Simulation summary

[PBEsol] MgCd2Zn5O8 [P3m1], Ga substituting for Zn (site 2 of 5), 1 in 15: substitutional energy = -1.33 eV
[LDA] In₆Ga₆As₂PSb₉ [P1] (remark: doubtful: it includes the strain energy of another functional's geometry): energy relative to the composition-weighted average of In₂Ga₂AsSb₃ and In₂Ga₂PSb₃ in their Cm forms = 0.076 meV/atom
[r2SCANh] TaAsO₅ [C2/c]: calculated band-gap energy = 4.99 eV
[PBEsol] orthorhombic Cu2GeSe3 [Imm2], (100) surface, 4.0 Å film: E_surf = 0.35 J m⁻²
[PBE] TiMo3N4 [P-3m1]: heat of formation = -0.74 eV per atom
[r²SCAN] ordered Al₀.₂₅In₀.₇₅As₀.₂₅Sb₀.₇₅ [R3m]: reciprocal of the direction-averaged inverse hole effective mass = 0.314 m_0, highest Γ-point phonon frequency of the simulation cell = 302.1 cm-1, energy relative to the composition-weighted average of In₄AsSb₃ and Al₄AsSb₃ in their P4̄3m forms = 6.656 meV/atom
[PBE] Na3Li3Sb2 [P3m1], (11-20) surface, 7.6 Å film: mean nearest-neighbour (NN) spacing = 2.928 Å, separation of the film's two opposite outermost atomic planes = 7.156 Å, shortest interatomic distance = 2.758 Å
[PBE] IrAg [P-6m2]: atomic volume = 15.9 Å³ per atom
[SevenNet-l3i5 (machine-learned potential)] Rb₂SnBrCl₅ [I4mm]: heat of formation = -1.49 eV per atom
[PBE] wurtzite cadmium monosulfide [P6₃mc], (101̄0) slab, film 10.7 angstroms in thickness (remark: doubtful: it includes the strain energy of another functional's geometry): E_surf = 0.32 J m⁻²
[r²SCAN] Ni3In2Bi2 [C2/m], (001) surface, 10.2 Å film: mean nearest-neighbour (NN) spacing = 2.575 Å, separation of the film's two opposite outermost atomic planes = 8.836 Å, shortest interatomic distance = 2.465 Å
[rev-vdW-DF2] SnPbGe2 [Pmn21], (100) surface, 4.4 Å film: valence band maximum below the vacuum level = 4.55 eV
[r²SCAN] MgCdTe2 [I-42d], (110) surface, 11.4 Å film: calculated Eg^dir = 2.433 eV
[PBE] In5AlN6 [P3m1], O substituting for N (site 4 of 6), 1 in 24: unit-cell edge length a = 3.507 Å, c-axis lattice parameter = 17.17 Å, doped-site bond distance d_avg, averaged over the 4 nearest neighbours = 2.234 Å, change in average atomic volume = 0.537 %
[PBE] Mg2CdZn3O6 [P3m1], neutral Zn-on-Cd antisite, 48-atom cell, from the pure elements (remark: doubtful: it includes the strain energy of another functional's geometry): formation enthalpy = -0.80 eV
[rev-vdW-DF2] ordered NbW₀.₅Mo₀.₅Se₄ [Pmm2], Cl-for-Se substitution (site 2 of 4), 1-in-16 replacement: electronic density of states near the Fermi level (within about 0.4 eV) = 0.341 states/eV per atom
[r²SCAN] fcc iridium [Fm3̄m], substitutional Pd dopant, 1-in-27 replacement: electronic density of states near the Fermi level (within about 0.4 eV) = 0.903 states/eV per atom
[SCAN] SrPbNiWO₆ [F4̄3m] (remark: doubtful): average electron effective mass = 2.72 m_0
[LDA] TaW [Cmmm], (010) surface, 6.9 Å film (remark: doubtful: it includes the strain energy of another functional's geometry): E_surf = 3.26 J m⁻²
[PBEsol] Fe₂Co₃Ga [P4/mmm], (110) slab, film 8.0 angstroms in thickness: net magnetic moment μ = 1.59 μB per atom
[WC] YInAl₂O₆ [Imm2] (remark: doubtful: it includes the strain energy of another functional's geometry): heat of formation = -2.83 eV per atom
[PBEsol] Ni₃Sn₄ [C2/m], (001) slab, film 10.0 angstroms in thickness: mean nearest-neighbour (NN) spacing = 2.535 Å, separation of the film's two opposite outermost atomic planes = 8.109 Å, shortest interatomic distance = 2.465 Å
[vdW-DF-C09] NiFe [C2/m], (001) slab, film 17.0 angstroms in thickness: calculated band-gap energy = 0.00 eV
[LDA] ordered Ga₀.₅Al₀.₅P [P3m1], (112̄0) slab, film 9.6 angstroms in thickness (remark: doubtful: it includes the strain energy of another functional's geometry): E_surf = 0.99 J m⁻²
[PBEsol] rock-salt zirconium(III) nitride: electronic density of states near the Fermi level (within about 0.4 eV) = 0.313 states/eV per atom
[LDA] Ti₂NbN₃ [I4/mmm], (001) slab, film 19.2 angstroms in thickness: electronic density of states near the Fermi level (within about 0.2 eV) = 0.425 states/eV per atom
[PBEsol] Ni₂GaAs [Pmn2₁], (100) slab, film 3.4 angstroms in thickness: electronic density of states near the Fermi level (within about 0.2 eV) = 0.803 states/eV per atom
[r2SCAN+D3(BJ)] wurtzite magnesium selenide [P6₃mc], (101̄0) slab, film 7.3 angstroms in thickness: conduction band minimum below the vacuum level = 3.23 eV
[HSEsol] 2H-stannic sulfide [P3̄m1], nanosheet, 2 layers thick: calculated band-gap energy = 2.25 eV [lab value: SnS2 (P-3m1): band gap 2.27 eV (monolayer)]
[r2SCAN+D3(BJ)] ordered Pb₃Sn₀.₅Ge₀.₅I₈, nanosheet (remark: doubtful: it includes the strain energy of another functional's geometry): alloy formation energy referenced to the corresponding Pb₃SnI₈ and Pb₃GeI₈ sheets = -0.077 meV/atom
[HSE06] ScInSi₂O₇ [C2], Ga-for-Si substitution, 1-in-6 replacement: calculated maximum gap around the Fermi energy = 3.774 eV, calculated E_gap (HOMO-LUMO) = 1.511 eV, net spin magnetic moment per cell = 1 Bohr magnetons, highest spin magnetic moment among all atomic sites = 0.377 Bohr magnetons
[RPBE] w-indium mononitride, (112̄0) slab, film 8.8 angstroms in thickness: conduction band minimum below the vacuum level = 4.70 eV [lab value: InN (P63mc): electron affinity 5.8 eV]